Q: What does Meep, on r2SCAN give for HgIn4As5 (I-4) (gap: HSE06)?
A: The mask's best-focus shift between two pitches is 10.4 nm and the contrast of the reticle's dense line/space pattern is 92.5 %.

Q: What does an index that was given by hand give for Al4GeTe (P4/nmm) (gap: HSE06) (remark: with an index that was given by hand)?
A: The mask's best-focus shift between two pitches is 10.7 nm, the thickness for OD 3 at 193 nm is 48 nm, the contrast of the reticle's dense line/space pattern is 92.4 %, the thin-film refractive index (n) at λ = 193 nm is 1.30 and the film extinction coefficient at 193 nm is 2.28.

Q: What does an index that was given by hand give for YTh2Sn2S3 (I4/mmm) (gap: HSE06) (remark: with an index that was given by hand)?
A: The mask's best-focus shift between two pitches is 5.8 nm, the thickness for OD 3 at 193 nm is 56 nm, the contrast of the reticle's dense line/space pattern is 96.7 %, the thin-film refractive index (n) at λ = 193 nm is 1.95 and the film extinction coefficient at 193 nm is 1.90.

Task: estimate the Meep, on r2SCAN result for Ti3W2ReSi12 (C222) (gap: HSE06).
Answer: mask's best-focus shift between two pitches 6.9 nm and contrast of the reticle's dense line/space pattern 91.0 %

Q: What does an index that was given by hand give for Sn5Se7 (C2/m) (gap: HSE06) (remark: with an index that was given by hand)?
A: The mask's best-focus shift between two pitches is 7.0 nm, the thickness for OD 3 at 193 nm is 54 nm, the contrast of the reticle's dense line/space pattern is 95.0 %, the thin-film refractive index (n) at λ = 193 nm is 1.70 and the film extinction coefficient at 193 nm is 1.99.

Task: estimate the Meep, on r2SCAN with the gap of HSE06 result for Ni2MnS3 (P63/mmc) (gap: HSE06).
Answer: mask's best-focus shift between two pitches 7.9 nm and contrast of the reticle's dense line/space pattern 99.8 %

Q: What does Meep, on r2SCAN+rVV10 with the gap of HSE06 give for CsRbMgCd2Te4 (Ima2) (gap: HSE06)?
A: The mask's best-focus shift between two pitches is 6.7 nm and the contrast of the reticle's dense line/space pattern is 95.4 %.

Task: estimate the an index that was given by hand result for Lu2Ir5InB2 (P4/mbm) (gap: HSE06) (remark: with an index that was given by hand).
Answer: mask's best-focus shift between two pitches 5.1 nm, thickness for OD 3 at 193 nm 49 nm, contrast of the reticle's dense line/space pattern 97.0 %, thin-film refractive index (n) at λ = 193 nm 2.38 and film extinction coefficient at 193 nm 2.13

Task: estimate the Meep, on r2SCAN result for Bi4Ta6Nb12O13 (P4/mmm) (gap: HSE06).
Answer: mask's best-focus shift between two pitches 7.1 nm and contrast of the reticle's dense line/space pattern 94.4 %

Q: What does Meep, on r2SCAN give for Nb2VBi (P42/mmc) (gap: HSE06)?
A: The mask's best-focus shift between two pitches is 7.0 nm and the contrast of the reticle's dense line/space pattern is 94.2 %.

Q: What does an index that was given by hand give for RuAl3 (I4/mmm) (gap: HSE06) (remark: with an index that was given by hand)?
A: The mask's best-focus shift between two pitches is 13.6 nm, the thickness for OD 3 at 193 nm is 37 nm, the contrast of the reticle's dense line/space pattern is 90.4 %, the thin-film refractive index (n) at λ = 193 nm is 1.00 and the film extinction coefficient at 193 nm is 3.00.

Task: estimate the Meep, on r2SCAN+rVV10 result for YPt2CdBi2 (I-42d) (gap: HSE06).
Answer: mask's best-focus shift between two pitches 8.7 nm and contrast of the reticle's dense line/space pattern 93.3 %

Q: What does Meep, on r2SCAN+D4 with the gap of HSE06 give for Li2Ag4Te3 (P-3m1) (gap: HSE06)?
A: The mask's best-focus shift between two pitches is 9.9 nm and the contrast of the reticle's dense line/space pattern is 92.9 %.

Q: What does an index that was given by hand give for WFeB (Pnma) (gap: HSE06) (remark: with an index that was given by hand)?
A: The mask's best-focus shift between two pitches is 12.0 nm, the thickness for OD 3 at 193 nm is 47 nm, the contrast of the reticle's dense line/space pattern is 91.7 %, the thin-film refractive index (n) at λ = 193 nm is 1.16 and the film extinction coefficient at 193 nm is 2.37.

Q: What does Meep, on r2SCAN+rVV10 with the gap of HSE06 give for Na3Se4 (P1) (gap: HSE06)?
A: The mask's best-focus shift between two pitches is 10.6 nm and the contrast of the reticle's dense line/space pattern is 100 %.

Task: estimate the Meep, on r2SCAN result for Mo3O3N (P63/m) (gap: HSE06).
Answer: mask's best-focus shift between two pitches 9.7 nm and contrast of the reticle's dense line/space pattern 99.9 %